{"formula": "tetragonal ordered MgS0.8Se0.2", "sg": "I4/mmm", "xc": "r2SCAN", "remark": "doubtful", "m_e* [m0]": 0.35}
{"formula": "orthorhombic Ti2W2Co2NiPt", "sg": "Cmmm", "xc": "r2SCAN", "theoretical density [g/cc]": 12.85, "mean nearest-neighbour (NN) spacing [Å]": 2.583, "mean bond length at the Pt site for 12-fold coordination [Å]": 2.707, "mean bond length at the Ni site for 12-fold coordination [Å]": 2.640}